DFT results

harmonic transition-state theory on r²SCAN+rVV10//rev-vdW-DF2 gives cyclo[CCCHCH(O)CHCH]_ad + O_ad → cyclo[CCCCHCH(O)CH]_ad + OH_ad on the (110) surface of Mo (remark: the same calculation in rev-vdW-DF2 missed its lab check on barriers) a log10 of the forward rate constant in s⁻¹ at 200 °C, per site at unit coverages of -8.7, a log10 of the forward rate constant in s⁻¹ at 300 °C, per site at unit coverages of -4.9, a log10 of the forward rate constant in s⁻¹ at 400 °C, per site at unit coverages of -2.2 and a log10 of the reverse rate coefficient in s⁻¹ per surface site at 300 °C, for unit coverages of the reacting species of 6.5.

harmonic transition-state theory on rev-vdW-DF2 gives the surface reaction CCCHCC_ads → CCHCC_ads + C_ads over Ru(10-11) (remark: this method missed its lab check on barriers) a decadic logarithm of the forward rate coefficient in s⁻¹ at 200 °C of 3.9, a decadic logarithm of the forward rate coefficient in s⁻¹ at 300 °C of 5.5, a decadic logarithm of the forward rate coefficient in s⁻¹ at 400 °C of 6.6 and a log10 of the reverse rate coefficient in s⁻¹ per surface site at 300 °C, for unit coverages of the reacting species of -0.9.

harmonic transition-state theory on optB88-vdW//rev-vdW-DF2 gives the dissociation step *CHCHC → *CHC + *CH on N/Rh(111) with 4.0 N atoms per nm² already on the surface (simulation cell of 1.01 nm² in the surface plane) (remark: the same calculation in rev-vdW-DF2 missed its lab check on clean surfaces' barriers) a decadic logarithm of the forward rate coefficient in s⁻¹ at 200 °C of 0.8, a decadic logarithm of the forward rate coefficient in s⁻¹ at 300 °C of 3.0, a decadic logarithm of the forward rate coefficient in s⁻¹ at 400 °C of 4.6 and a log10 of the reverse rate coefficient in s⁻¹ per surface site at 300 °C, for unit coverages of the reacting species of 4.5.

harmonic transition-state theory on optB88-vdW//rev-vdW-DF2 gives dissociation of adsorbed CH₃CHCH into CH₂CHCH* and H* on Si-terminated t-MoSi₂(112) (tetragonal) (remark: the same calculation in rev-vdW-DF2 missed its lab check on barriers) a decadic logarithm of the forward rate coefficient in s⁻¹ at 200 °C of 5.4, a decadic logarithm of the forward rate coefficient in s⁻¹ at 300 °C of 6.5, a decadic logarithm of the forward rate coefficient in s⁻¹ at 400 °C of 7.3 and a log10 of the reverse rate coefficient in s⁻¹ per surface site at 300 °C, for unit coverages of the reacting species of 5.1.

harmonic transition-state theory on optB88-vdW//rev-vdW-DF2 predicts that the elementary step CH₃CH(CH₂)OH* + * → CH₃C(CH₂)OH* + H* on Ir(111) (remark: the same calculation in rev-vdW-DF2 missed its lab check on barriers) has a decadic logarithm of the forward rate coefficient in s⁻¹ at 200 °C of 9.9, a decadic logarithm of the forward rate coefficient in s⁻¹ at 300 °C of 10.5, a decadic logarithm of the forward rate coefficient in s⁻¹ at 400 °C of 11.0 and a log10 of the reverse rate coefficient in s⁻¹ per surface site at 300 °C, for unit coverages of the reacting species of 7.8.